Simulation summary

orthorhombic Ag2CaSiS4 (I222, #23)
functional: PET-MAD-S 1.6+D3(BJ) (machine-learned potential)
K0: 53 GPa

In3Al2SbTe6 (C2/m)
functional: SevenNet-0 (machine-learned potential)
K0: 32 GPa

rhombohedral potassium barium thallium iodide KBa2TlI6 (R3, #146)
functional: PET-MAD-S 1.6 (machine-learned potential)
K0: 12 GPa

ScPdAs (Pnma)
functional: PET-OMat-S (machine-learned potential)
K0: 119 GPa

In2Ga4AlSb7 (Imm2)
functional: PBEsol
K0: 49 GPa

monoclinic ordered SnPbSTe0.5Se0.5 (Pm, #6)
functional: LDA
K0: 36 GPa

Ta2W3C2N3 (P3m1)
functional: PBEsol
K0: 382 GPa

orthorhombic ordered Mg0.4Cd0.4Zn0.2Se (Imm2, #44)
functional: HSE06
K0: 51 GPa